Simulation summary

Formula, Symmetry, Method, Remark, Highest Γ-point phonon frequency [1/cm]
LiFeHf2O6, #146, PET-OMat-S (machine-learned potential), without LO-TO splitting, 690